DFT results

* N dangling bond (backed by two Si) with added F near the interface of nitrided SiO2 on Si(001), 2.0 Å into the amorphous SiO2 from interface 2: r²SCAN (remark: one site in one model; the site was built around H, so may be tight; a lower structure may be missing; not checked against measurements) binding energy (positive if bound) relative to interstitial F 5.5 Å into the amorphous SiO2 (Fermi level at the VBM of Si) -0.64 eV, binding energy (positive if bound) relative to interstitial F 5.5 Å into the amorphous SiO2 (Fermi level at mid-gap of Si) -1.40 eV, binding energy (positive if bound) relative to interstitial F 5.5 Å into the amorphous SiO2 (Fermi level at the CBM of Si) -2.16 eV